{"formula": "polar orthorhombic (Pca21) HfO2 with Sn on 12.5% of the cation sites", "case": "stress-free, one quasi-random Hf28Sn4O64 cell, uniform polarization reversal through the tetragonal structure", "xc": "r²SCAN+rVV10", "remark": "not checked against measurements; the tetragonal structure is no minimum here, so the path may pass by others", "ferroelectric switching energy barrier [meV per formula unit]": 78.3, "relative energy of the reversed state (initial state = 0, dopants not redistributed) [meV per formula unit]": 0.2, "half of the polarisation reversal 2P_s along the c-axis [μC cm⁻²]": 51.0}
{"formula": "Pca2_1 ZrO2 with 12.5 cat.% Y clustered on adjacent cation sites and compensating V_O on 3.12% of O sites", "case": "uniform P → −P switching, O through the cation planes via Pbcm, unstressed Zr28Y4O62 cell", "xc": "PBEsol", "remark": "not checked against measurements; the polar phase is strongly distorted", "ferroelectric switching energy barrier [meV per formula unit]": 156.9, "relative energy of the reversed state (initial state = 0, dopants not redistributed) [meV per formula unit]": 10.9, "half of the polarisation reversal 2P_s along the c-axis [μC cm⁻²]": 73.1}
{"formula": "Hf0.5Zr0.5O2:Ce (Pca2₁, Ce on 6.25% of cation sites)", "case": "(111) film, -1% biaxial strain, Hf15Zr15Ce2O64 SQS cell, homogeneous polarization switching via the tetragonal phase", "xc": "r2SCAN", "remark": "not checked against measurements", "ferroelectric switching energy barrier [meV per formula unit]": 52.5, "relative energy of the reversed state (initial state = 0, dopants not redistributed) [meV per formula unit]": 6.2, "half of the polarisation reversal 2P_s along the c-axis [μC cm⁻²]": 51.6}
{"formula": "magnesium- and tantalum-codoped wurtzite AlN, with 16.7% and 8.33% of cation sites occupied, respectively", "case": "uniform switching path through layered-hexagonal, (0001) film, ε_biax = +2%, one quasirandom Al36Mg8Ta4N48 cell", "xc": "LDA", "remark": "not checked against measurements", "ferroelectric switching energy barrier [meV per formula unit]": 146.4, "relative energy of the reversed state (initial state = 0, dopants not redistributed) [meV per formula unit]": 6.1, "half of the polarisation reversal 2P_s along the c-axis [μC cm⁻²]": 115.9}
{"formula": "Hf0.5Zr0.5O2:Te (Pca2₁, Te on 6.25% of cation sites)", "case": "mechanically free, single SQS configuration Hf15Zr15Te2O64, uniform polarization flip, spacer layers turn polar and polar layers turn into spacers", "xc": "HSE06 on r²SCAN+rVV10 geometries", "remark": "not checked against measurements; may be too low, as this method's own top may lie elsewhere; another path to the same state is lower", "ferroelectric switching energy barrier [meV per formula unit]": 47.0}
{"formula": "HfO2 (polar orthorhombic Pca2₁) doped with Ba on 3.12% of the cation sublattice and charge-balanced by vacancies on 1.56% of O sites", "case": "biaxially strained (-1%) (111) film, single Hf31BaO63 SQS, coherent polarization reversal, O-crossing path through Pbcm (cation planes traversed)", "xc": "LDA", "remark": "not checked against measurements", "ferroelectric switching energy barrier [meV per formula unit]": 148.0, "relative energy of the reversed state (initial state = 0, dopants not redistributed) [meV per formula unit]": -2.7, "half of the polarisation reversal 2P_s along the c-axis [μC cm⁻²]": 63.3}
{"formula": "polar o-HfO2 co-doped on the cation sublattice with La (3.12%) and Ta (3.12%)", "case": "fully relaxed, one Hf30LaTaO64 SQS, lowest unconstrained polarization switching pathway found for 32 f.u.", "xc": "r²SCAN+rVV10", "remark": "not checked against measurements", "ferroelectric switching energy barrier [meV per formula unit]": 59.0}
{"formula": "Hf0.5Zr0.5O2 (polar orthorhombic Pca2₁) doped with Sr on 6.25% of the cation sublattice and charge-balanced by vacancies on 3.12% of O sites", "case": "fully relaxed, one Hf15Zr15Sr2O62 SQS, uniform shift-across (SA) switching path through Pbcm, O passing through the cation planes", "xc": "PBEsol", "remark": "not checked against measurements", "ferroelectric switching energy barrier [meV per formula unit]": 131.1, "relative energy of the reversed state (initial state = 0, dopants not redistributed) [meV per formula unit]": 0.6, "half of the polarisation reversal 2P_s along the c-axis [μC cm⁻²]": 62.5}
{"formula": "polar o-ZrO2 co-doped on the cation sublattice with La (6.25%) and Ta (6.25%)", "case": "fully relaxed, one Zr28La2Ta2O64 SQS, lowest unconstrained polarization switching pathway found for 32 f.u.", "xc": "r2SCAN", "remark": "not checked against measurements; its saddle is one of uniform reversal", "ferroelectric switching energy barrier [meV per formula unit]": 20.7}
{"formula": "Lu-doped wurtzite Al0.67Sc0.33N with Lu on 8.33% of cation sites", "case": "zero pressure, single Al28Sc16Lu4N48 SQS realization, uniform (no nucleation or domain walls) switching through the layered hexagonal structure", "xc": "HSE06 on r²SCAN+rVV10 geometries", "remark": "not checked against measurements", "ferroelectric switching energy barrier [meV per formula unit]": 75.0}
{"formula": "ZrO2 (polar orthorhombic Pca2₁) doped with Sc on 6.25% of the cation sublattice and charge-balanced by vacancies on 1.56% of O sites", "case": "(001) film, -3% biaxial strain, Zr30Sc2O63 SQS cell, homogeneous polarization switching via the tetragonal phase", "xc": "LDA", "remark": "not checked against measurements", "ferroelectric switching energy barrier [meV per formula unit]": 22.9, "relative energy of the reversed state (initial state = 0, dopants not redistributed) [meV per formula unit]": 5.1, "half of the polarisation reversal 2P_s along the c-axis [μC cm⁻²]": 59.3}
{"formula": "Nb- and N-doped o-ZrO2 (Pca2₁), Nb on 3.12% of cation sites and N on 1.56% of anion sites", "case": "fully relaxed, one Zr31NbO63N SQS, lowest unconstrained polarization switching pathway found for 32 f.u.", "xc": "HSE06 on r²SCAN+rVV10 geometries", "remark": "not checked against measurements; its saddle is one of uniform reversal", "ferroelectric switching energy barrier [meV per formula unit]": 37.4}
{"formula": "polar orthorhombic (Pca21) Hf0.5Zr0.5O2 with Gd on 6.25% of the cation sites and compensating vacancies on 1.56% of the O sites", "case": "stress-free, one quasi-random Hf15Zr15Gd2O63 cell, uniform polarization reversal with oxygen crossing the cation planes, through Pbcm", "xc": "r2SCAN", "remark": "not checked against measurements", "ferroelectric switching energy barrier [meV per formula unit]": 153.7, "relative energy of the reversed state (initial state = 0, dopants not redistributed) [meV per formula unit]": 4.2, "half of the polarisation reversal 2P_s along the c-axis [μC cm⁻²]": 67.4}
{"formula": "HfO2 in the polar orthorhombic Pca2_1 phase", "case": "stress-free, uniform polarization reversal with oxygen crossing the cation planes, through Pbcm", "xc": "r²SCAN+rVV10", "remark": "not checked against measurements", "ferroelectric switching energy barrier [meV per formula unit]": 167.7, "half of the polarisation reversal 2P_s along the c-axis [μC cm⁻²]": 68.2}
{"formula": "wurtzite Al0.67Sc0.33N with Be on 2.08% of the cation sites and O on 2.08% of the anion sites", "case": "zero pressure, single Al31Sc16BeN47O SQS realization, uniform (no nucleation or domain walls) switching through the layered hexagonal structure", "xc": "LDA", "remark": "not checked against measurements", "ferroelectric switching energy barrier [meV per formula unit]": 50.6, "relative energy of the reversed state (initial state = 0, dopants not redistributed) [meV per formula unit]": 1.4, "half of the polarisation reversal 2P_s along the c-axis [μC cm⁻²]": 108.0}
{"formula": "In-doped wurtzite GaN with In on 25% of cation sites", "case": "fully relaxed, one Ga36In12N48 SQS, lowest unconstrained polarization switching pathway found for 48 f.u.", "xc": "r2SCAN", "remark": "not checked against measurements", "ferroelectric switching energy barrier [meV per formula unit]": 109.3}
{"formula": "HfO2 (polar orthorhombic Pca2₁) doped with Yb on 12.5% of the cation sublattice and charge-balanced by vacancies on 3.12% of O sites", "case": "zero pressure, single Hf28Yb4O62 SQS realization, uniform (no nucleation or domain walls) switching through the tetragonal phase", "xc": "r²SCAN+rVV10", "remark": "not checked against measurements", "ferroelectric switching energy barrier [meV per formula unit]": 38.8, "relative energy of the reversed state (initial state = 0, dopants not redistributed) [meV per formula unit]": 32.4, "half of the polarisation reversal 2P_s along the c-axis [μC cm⁻²]": 39.0}
{"formula": "wurtzite AlN", "case": "(0001) film at 0% biaxial strain, uniform polarization reversal through the layered hexagonal structure", "xc": "LDA", "remark": "not checked against measurements", "ferroelectric switching energy barrier [meV per formula unit]": 405.3}
{"formula": "ZrO2:Ce (Pca2₁, Ce on 6.25% of cation sites)", "case": "(001) film, 0% biaxial strain, Zr30Ce2O64 SQS cell, homogeneous polarization switching via the tetragonal phase", "xc": "PBEsol", "remark": "not checked against measurements", "ferroelectric switching energy barrier [meV per formula unit]": 33.2, "relative energy of the reversed state (initial state = 0, dopants not redistributed) [meV per formula unit]": 2.4, "half of the polarisation reversal 2P_s along the c-axis [μC cm⁻²]": 51.4}
{"formula": "Hf0.5Zr0.5O2 (polar orthorhombic Pca2₁) doped with Gd on 6.25% of the cation sublattice and charge-balanced by vacancies on 1.56% of O sites", "case": "(111) film, -2% biaxial strain, Hf15Zr15Gd2O63 SQS cell, homogeneous polarization switching via the tetragonal phase", "xc": "LDA", "remark": "not checked against measurements", "ferroelectric switching energy barrier [meV per formula unit]": 41.3, "relative energy of the reversed state (initial state = 0, dopants not redistributed) [meV per formula unit]": 24.1, "half of the polarisation reversal 2P_s along the c-axis [μC cm⁻²]": 53.4}
{"formula": "Lu-doped wurtzite Al0.75Sc0.25N with Lu on 12.5% of cation sites", "case": "fully relaxed, one Al30Sc12Lu6N48 SQS, lowest unconstrained polarization switching pathway found for 48 f.u.", "xc": "LDA", "remark": "not checked against measurements", "ferroelectric switching energy barrier [meV per formula unit]": 54.6}
{"formula": "ZrO2 (polar orthorhombic Pca2₁) doped with Al on 6.25% of the cation sublattice and charge-balanced by vacancies on 1.56% of O sites", "case": "(111) film biaxially strained by 0%, one Zr30Al2O63 SQS, P reversal in 32 f.u., lowest path found, path unconstrained", "xc": "PBEsol", "remark": "not checked against measurements", "ferroelectric switching energy barrier [meV per formula unit]": 23.9}
{"formula": "polar orthorhombic (Pca21) Hf0.5Zr0.5O2 with Ca on 9.38% of the cation sites and compensating vacancies on 4.69% of the O sites", "case": "stress-free, one quasi-random Zr15Hf14Ca3O61 cell, uniform polarization reversal with the polar and spacer layers swapping roles", "xc": "PBEsol", "remark": "not checked against measurements; a more distorted form of the stress-free polar phase is lower; includes an atom's hop to another site", "ferroelectric switching energy barrier [meV per formula unit]": 8.9, "relative energy of the reversed state (initial state = 0, dopants not redistributed) [meV per formula unit]": -2.8, "half of the polarisation reversal 2P_s along the c-axis [μC cm⁻²]": 37.2}
{"formula": "wurtzite-type Al0.75Sc0.25N containing Si at 12.5% of cation sites and charge-balancing cation vacancies at 4.17% of cation sites", "case": "zero pressure, single Al28Sc12Si6N48 SQS realization, uniform (no nucleation or domain walls) switching through the layered hexagonal structure", "xc": "PBEsol", "remark": "not checked against measurements", "ferroelectric switching energy barrier [meV per formula unit]": 142.7, "relative energy of the reversed state (initial state = 0, dopants not redistributed) [meV per formula unit]": 24.4, "half of the polarisation reversal 2P_s along the c-axis [μC cm⁻²]": 113.5}